* monoclinic lithium aluminum sulfate (LiAl(SO4)2) [C2]: r2SCAN total magnetic moment per atom 0.0 μB/atom
* Ho2ScInO6 [C2/m]: optB86b-vdW (remark: 4f moments left out) total magnetic moment per atom 0.0 μB/atom
* CsCrF3 [C2/c]: r2SCAN+U total magnetic moment per atom 0.0 μB/atom
* trigonal Na2MnN2 [P-3m1]: r2SCAN+rVV10 total magnetic moment per atom 0.5 μB/atom
* Heusler Au2MnIn: r2SCAN total magnetic moment per atom 1.1 μB/atom
* cubic Ba2LaBiO6 [Fm-3m]: r2SCAN total magnetic moment per atom 0.0 μB/atom
* MnOs2O6 [P321]: r2SCAN total magnetic moment per atom 0.1 μB/atom
* monoclinic manganese(IV) selenite (Mn(SeO3)2) [P21/c]: r2SCAN+rVV10 total magnetic moment per atom 0.0 μB/atom
* Li3Cu2Ag4Ga3 [I4/mmm]: r2SCAN total magnetic moment per atom 0.0 μB/atom
* tetragonal NaAg2F4 [I4/mmm]: r2SCAN total magnetic moment per atom 0.0 μB/atom
* monoclinic K17Pb2 [C2/m]: r2SCAN total magnetic moment per atom 0.0 μB/atom
* rhombohedral CdZn2InTe4 [R3m]: r2SCAN+rVV10 total magnetic moment per atom 0.0 μB/atom
* triclinic Ni7O8 [P-1]: r2SCAN+U total magnetic moment per atom 0.0 μB/atom
* rhombohedral V2Fe4BeZn [R-3m]: PBEsol total magnetic moment per atom 0.2 μB/atom
* hexagonal Ba5Sb3H [P63/mcm]: PBE total magnetic moment per atom 0.0 μB/atom
* rhombohedral Gd2AuAl6Si4 [R-3m]: PBE total magnetic moment per atom 1.1 μB/atom
* cubic perovskite rubidium germanium chloride: r2SCAN+rVV10 total magnetic moment per atom 0.0 μB/atom
* monoclinic LiFe2F7 [C2/c]: r2SCAN+U total magnetic moment per atom 0.0 μB/atom
* LiPt2Se3 [P-3m1]: vdW-DF-cx total magnetic moment per atom 0.0 μB/atom
* tetragonal Ti2B [I4/mcm]: PBE total magnetic moment per atom 0.0 μB/atom
* monoclinic Mn2UO6 [C2/m]: r2SCAN+U total magnetic moment per atom 0.0 μB/atom
* tetragonal K2MgNiF6 [P4/mmm]: r2SCAN+U total magnetic moment per atom 0.0 μB/atom
* rhombohedral potassium hexafluorobromate (KBrF6) [R-3]: PBE0 total magnetic moment per atom 0.0 μB/atom
* HoOF [P63mc]: r2SCAN+rVV10 (remark: 4f moments left out) total magnetic moment per atom 0.0 μB/atom